- antiperovskite La3AlN [Pm-3m]: r²SCAN+rVV10 K0 71 GPa
- Co4Ga3Hf [P4/mmm]: r²SCAN K0 168 GPa
- Al2AuBaSn [I4mm]: r²SCAN K0 61 GPa
- Co5InTi4 [P4/mmm]: r²SCAN K0 153 GPa
- ZnMnSnO4 [P4122]: r²SCAN+U K0 154 GPa
- Zr6Co23 [Fm-3m]: r²SCAN K0 173 GPa
- CaMo2O9P2 [Pnma]: r²SCAN+U K0 98 GPa
- Cl8GeMn3 [R-3m]: r²SCAN+U+rVV10 K0 23 GPa